DFT results

We ran r2SCAN meta-GGA on BaPd4Ge4 [I4/m, no. 87] and found that its 400–700 nm absorption cross section per volume of a sphere in water in the small-particle limit is 19 μm²/μm³ and its 700–1350 nm absorption cross section per volume of a sphere in water in the small-particle limit is 4.0 μm²/μm³.
When Ca2Cu3Al [P6_3/mmc, no. 194] is calculated with r2SCAN meta-GGA, the 400–700 nm absorption cross section per volume of a sphere in water in the small-particle limit is 26 μm²/μm³ and the 700–1350 nm absorption cross section per volume of a sphere in water in the small-particle limit is 4.6 μm²/μm³.
When UAsTe [P4/nmm, no. 129] is calculated with r2SCAN+rVV10, the 400–700 nm absorption cross section per volume of a sphere in water in the small-particle limit is 13 μm²/μm³ and the 700–1350 nm absorption cross section per volume of a sphere in water in the small-particle limit is 7.3 μm²/μm³.
We ran r2SCAN meta-GGA on YSc2Mg6 [P6/mmm, no. 191] and found that its 400–700 nm absorption cross section per volume of a sphere in water in the small-particle limit is 28 μm²/μm³ and its 700–1350 nm absorption cross section per volume of a sphere in water in the small-particle limit is 5.5 μm²/μm³.